{"compound": "Mg2Al2Se5", "space_group": "P-3m1", "system": "+1.5% shear strain between [1-100] and [0001]", "method": "HSE06+D3", "calculated band gap [eV]": 2.20}
{"compound": "Nb2Ta5", "space_group": "R-3m, #166", "method": "r²SCAN", "calculated band gap [eV]": 0.00}
{"compound": "YAuPb", "space_group": "P6_3/mmc, #194", "system": "lattice parameters set to YCuPb values", "method": "GGA-PBEsol", "calculated band gap [eV]": 0.00}
{"compound": "Ga2B6N5P3", "space_group": "P3m1, #156", "method": "TASK", "calculated band gap [eV]": 0.83}